First-principles data

Formula & Space group & Case & Functional & N(E) within ~0.4 eV of E$_{F}$ [states/eV per atom] \\
\hline
La$_{2}$Au$_{3}$Ag & Fmmm & - & r2SCAN & 0.714 \\
SrIr$_{2}$In$_{2}$ & Fmmm & - & rev-vdW-DF2 & 0.527 \\
α-Sn & Fd-3m & substitutional Nb atom, 1 in 32 & TM & 0.251 \\
V$_{3}$Te$_{2}$ & I4/mmm & - & r2SCAN+D3(BJ) & 0.669 \\